| crystal | space group | system | method | result |
|---|---|---|---|---|
| LiMgNi2O4 | Imma, No. 74 | - | GGA-PBE | heat of formation -1.45 eV/atom |
| Sc3Ni4Si2B2 | Immm, No. 71 | - | GGA-PBE | shear modulus 83 GPa; Young's modulus of elasticity 212 GPa |
| Ba2ZnB6O12 | R-3, No. 148 | - | r²SCAN | computed bandgap energy 5.58 eV |
| BaMg2F6 | Fm-3m, No. 225 | - | HSE | heat of formation -3.78 eV/atom |
| Zr2OSe3 | R-3m, No. 166 | - | HSE | computed lowest direct bandgap 1.62 eV |
| NaBF4 | Pnma | - | r²SCAN | magnetization M 0.00 μ_B/atom |
| HfI2Cl | Amm2, No. 38 | - | r²SCAN with spin-orbit coupling | Eg (r2SCAN+SOC) 0.44 eV |
| HoMgHO2 | R3m, No. 160 | - | r²SCAN | mean atomic volume 12.6 Å³/atom |
| ordered BaTe0.5Se1.5 | Pc, No. 7 | - | r²SCAN+rVV10 | heat of formation -1.56 eV/atom |
| LiYbSb | Pnma | - | r²SCAN | shear modulus 31.8 GPa; Young's modulus of elasticity 75 GPa |
| VHSe2 | P63/mmc | no spin | r²SCAN+rVV10 | theoretical density 5.79 g/cm3; cohesive energy per atom 3.79 eV/atom |
| KTlSeO3 | P63 | - | r²SCAN | mean atomic volume 20.1 Å³/atom |
| Ni2Mn3O8 | C2/m, No. 12 | - | HSE | magnetization M 0.38 μ_B/atom |
| antiperovskite K3OCl | - | - | GGA-PBE | mean atomic volume 28.4 Å³/atom |
| SrFe2Se4 | I4/m, No. 87 | transition: Néel | r²SCAN linear response, mean field | T_N^MFA (linear response) 1797 K |
| SrRuP | P213, No. 198 | - | r²SCAN+rVV10 | theoretical density 5.76 g/cm3; decomposition energy ΔEd (compound minus competing phases) 202 meV/atom; cohesive energy per atom 4.81 eV/atom; density of states at the Fermi level 0.97 per eV per atom |